Benchmark for YPtSn (P-62m)

Lattice constant c. Calculations give 4.017 Å with DFT (r2SCAN). Experiment gives 3.992 Å (Fe2P type).

Lattice constant a. Calculations give 7.484 Å with DFT (r2SCAN). Experiment gives 7.433 Å (Fe2P type).